First-principles data

| crystal | case | method | result |
|---|---|---|---|
| polar orthorhombic (Pca21) Hf0.5Zr0.5O2 with Gd on 6.25% of the cation sites and compensating vacancies on 1.56% of the O sites | (111) film at -1% biaxial strain, one quasi-random Hf15Zr15Gd2O63 cell | r2SCAN+rVV10 | average Bader charge of Gd 2.19 e; average Bader charge of Hf 2.73 e; average Bader charge of Zr 2.68 e; average Bader charge of O -1.36 e |
| Gd-doped antipolar orthorhombic Pbca ZrO2 with 6.25% Gd on the cation sites and 1.56% charge-compensating O vacancies on the O sites | clamped to the polar phase's (001) plane at +3% biaxial strain, in its own lowest orientation, one quasi-random Zr30Gd2O63 cell | r2SCAN+rVV10 | average Bader charge of Gd 2.20 e; average Bader charge of Zr 2.68 e; average Bader charge of O -1.35 e |